Computed values

With BEEF-vdW on rescaled rev-vdW-DF2 geometries, we obtain for Sc substituting for one Si atom at a depth of 0.5 Å in Si/Ti-terminated C54-TiSi2(131) (cell edges a₀ < b₀ < c₀, Sc sits off the site in the optimized structure) (remark: the same calculation in rev-vdW-DF2 missed its lab check on pure metals; a host atom moved far off its site) an E_f(Sc_Si) with respect to solid Sc and Si of -0.31 eV and a ΔE_seg (this site minus the equivalent site at 4.6 Å depth) of -1.37 eV.